Task: estimate the r2SCAN+rVV10 result for AlMe3 adsorbed on β-Si3N4(10-10) with 4.5 NH2 and 4.5 NH per nm² (coverage 0.76 per nm², intact).
Answer: Bader charge on the adsorbate (net, positive for electron loss) -0.01 e and adsorption-induced vacuum level shift 0.64 eV

Task: estimate the r2SCAN+rVV10 result for SiMe3(NMe2) adsorbed on fluorinated α-Al2O3(0001), with 15.3 bridging F per nm² (not dissociated, surface concentration 0.73E14 cm-2).
Answer: Bader charge on the adsorbate (net, positive for electron loss) 0.04 e and adsorption-induced vacuum level shift -0.11 eV

Task: estimate the r2SCAN+rVV10 result for InI3 on the bare copper (111) surface (not dissociated, surface concentration 1.14E14 cm-2) (remark: partly dissociated, with a bond stretched by over 18%; at best metastable, as a reacted form is lower in r2SCAN+rVV10).
Answer: Bader charge on the adsorbate (net, positive for electron loss) -0.65 e and work function change upon adsorption -0.95 eV

Task: estimate the r2SCAN+rVV10 result for Cl2 adsorbed on a free sheet of graphene (coverage 0.77 per nm², intact).
Answer: Bader charge on the adsorbate (net, positive for electron loss) -0.05 e and work function change upon adsorption 0.28 eV

Q: What does rev-vdW-DF2 give for the CH3CHC(O)CHCCC adsorbate on Ir(211)?
A: The Bader charge on the adsorbate (net) is -0.96 e, the ΔΦ (after minus before adsorption) at one adsorbate per 1.09 nm² is -0.51 eV and the largest harmonic frequency of the adsorbed species is 3040 cm^-1.

Task: estimate the r2SCAN+rVV10 result for EtSH adsorbed on fluorinated monoclinic HfO2(-111), with 18.3 F per nm² (not dissociated, surface concentration 0.76E14 cm-2) (remark: the surface is metastable, as it has a lower form; a bond of the surface opens).
Answer: Bader charge on the adsorbate (net, positive for electron loss) 0.16 e and adsorption-induced vacuum level shift -0.60 eV

Q: What does rev-vdW-DF2 give for atomic H on C2H5-precovered Ru(0001) (5.9 C2H5/nm²) (lateral cell area: 1.02 nm²)?
A: The Bader charge on the adsorbate (net) is -0.26 e, the adsorption-induced work function change is -0.04 eV and the largest harmonic frequency of the adsorbed species is 1134 cm^-1.

Task: estimate the rev-vdW-DF2 result for Rh(cyclo[CH2CHCHCHCHCH]) adsorbed on Rh(211).
Answer: Bader charge on the adsorbate (net) -0.03 e, ΔΦ (after minus before adsorption) at one adsorbate per 1.07 nm² -0.94 eV and largest harmonic frequency of the adsorbed species 3068 cm^-1

Q: What does r2SCAN+rVV10 give for EtOH adsorbed on bare cubic TaN(100), distorted (not dissociated, surface concentration 0.65E14 cm-2) (remark: the thin slab distorts; the surface is metastable, as it has a lower form)?
A: The Bader charge on the adsorbate (net, positive for electron loss) is -0.01 e and the work function change upon adsorption is -0.51 eV.

Task: estimate the r2SCAN+rVV10 result for O atom adsorbed on bare NiAl(110) (areal density of adsorbates: 1.08 nm⁻²).
Answer: Bader charge on the adsorbate (net, positive for electron loss) -1.57 e, work function change upon adsorption 0.06 eV and absolute value of the Hirshfeld magnetic moment on the adsorbate 0.00 μ_B

Q: What does r2SCAN+rVV10 give for InMe3 adsorbed on bare Al(111) (coverage 0.91 per nm², intact) (remark: at best metastable, as a reacted form is lower in r2SCAN+rVV10; some Bader basins are ill defined)?
A: The Bader charge on the adsorbate (net, positive for electron loss) is -0.25 e.

Q: What does rev-vdW-DF2 give for the SiOH adsorbate on W(110)?
A: The Bader charge on the adsorbate (net) is -0.23 e, the ΔΦ (after minus before adsorption) at one adsorbate per 1.14 nm² is -0.13 eV and the largest harmonic frequency of the adsorbed species is 3700 cm^-1.

Q: What does r2SCAN+rVV10 give for clean Si-Co-Si trilayer-terminated CoSi2(111) with adsorbed SiH3Cl (not dissociated, surface concentration 0.91E14 cm-2) (remark: at best metastable, as a reacted form is lower in r2SCAN+rVV10)?
A: The Bader charge on the adsorbate (net, positive for electron loss) is -0.03 e and the work function change upon adsorption is -0.12 eV.

Q: What does rev-vdW-DF2 give for CHCHC on the Si-terminated (111) surface of NiSi2?
A: The Bader charge on the adsorbate (net) is -2.06 e, the ΔΦ (after minus before adsorption) at one adsorbate per 1.15 nm² is -0.18 eV and the largest harmonic frequency of the adsorbed species is 3057 cm^-1.

Task: estimate the rev-vdW-DF2 result for adsorbed COOH on the Mo–Si-terminated t-MoSi2(110) surface (t = tetragonal).
Answer: Bader charge on the adsorbate (net) -0.82 e, ΔΦ (after minus before adsorption) at one adsorbate per 1.25 nm² 0.16 eV and largest harmonic frequency of the adsorbed species 3621 cm^-1

Task: estimate the rev-vdW-DF2 result for F adatom on Mo(110) precovered with 8.9 C atoms per nm² (lateral cell area: 1.12 nm²) (remark: the surface itself rearranges; the layer rearranges into a lower form than its reference; the layer has a lower arrangement that the search missed; may include a further rebuilding of the surface).
Answer: Bader charge on the adsorbate (net) -0.61 e, adsorption-induced work function change 0.49 eV and largest harmonic frequency of the adsorbed species 586 cm^-1

Task: estimate the rev-vdW-DF2 result for the PF adsorbate on Co(0001).
Answer: Bader charge on the adsorbate (net) -0.18 e, ΔΦ (after minus before adsorption) at one adsorbate per 0.85 nm² 0.14 eV and largest harmonic frequency of the adsorbed species 801 cm^-1

Task: estimate the r2SCAN+rVV10 result for H atom adsorbed on bare TaC(100) (areal density of adsorbates: 0.78 nm⁻²).
Answer: Bader charge on the adsorbate (net, positive for electron loss) -0.48 e, work function change upon adsorption 0.30 eV and absolute value of the Hirshfeld magnetic moment on the adsorbate 0.00 μ_B

Task: estimate the r2SCAN+rVV10 result for Hf(MeCp)2Me(OMe) adsorbed on α-cristobalite SiO2(101) with 2.4 OSiMe3 and 2.4 OH per nm² (not dissociated, surface concentration 0.61E14 cm-2) (remark: one of several forms of this termination).
Answer: Bader charge on the adsorbate (net, positive for electron loss) 0.00 e and adsorption-induced vacuum level shift 0.16 eV

Q: What does r2SCAN+rVV10 give for CH4 precursor or gas species adsorbed on hydroxylated anatase TiO2(001), terminal OH site density 4.7/nm² (not dissociated, surface concentration 0.78E14 cm-2) (remark: the real surface's reconstruction is left out)?
A: The Bader charge on the adsorbate (net, positive for electron loss) is 0.01 e and the adsorption-induced vacuum level shift is -0.06 eV.

Q: What does rev-vdW-DF2 give for CCHCO adsorbed on Ni(111)?
A: The Bader charge on the adsorbate (net) is -0.88 e, the ΔΦ (after minus before adsorption) at one adsorbate per 0.85 nm² is -0.11 eV and the largest harmonic frequency of the adsorbed species is 3023 cm^-1.

Task: estimate the rev-vdW-DF2 result for SiClOCH(CH2N(CH3)2)(CH3) on the Ni-terminated δ-Ni2Si(100) surface (b < a < c).
Answer: Bader charge on the adsorbate (net) 0.27 e, ΔΦ (after minus before adsorption) at one adsorbate per 1.05 nm² -0.62 eV and largest harmonic frequency of the adsorbed species 3054 cm^-1

Q: What does rev-vdW-DF2 give for the Ti(CH3CH(CH3)OH)(NH) surface species on the N/Ti-terminated (100) facet of TiN?
A: The Bader charge on the adsorbate (net) is 0.13 e, the ΔΦ (after minus before adsorption) at one adsorbate per 1.07 nm² is -0.50 eV and the largest harmonic frequency of the adsorbed species is 3447 cm^-1.

Task: estimate the rev-vdW-DF2 result for atomic O adsorbed on Ni/Si-terminated NiSi(010) (axes b < a < c).
Answer: Bader charge on the adsorbate (net) -1.57 e, ΔΦ (after minus before adsorption) at one adsorbate per 1.16 nm² 0.07 eV and largest harmonic frequency of the adsorbed species 537 cm^-1